## Y3Cu2Ga(01-14) surface (space group P-3m1)
r²SCAN results
surface energy: 1.1 J/m2

## Bi3AsTe3S3 (space group R3m), (10-17) surface
r2SCAN+rVV10 results
surface energy: 0.4 J/m2

## Sc2Cu5Ga3(111) surface (space group Cmc21)
r²SCAN results
surface energy: 1.6 J/m2

## ordered Hf1.5Zr0.5N(111) surface (space group Pm)
r²SCAN results
surface energy: 2.1 J/m2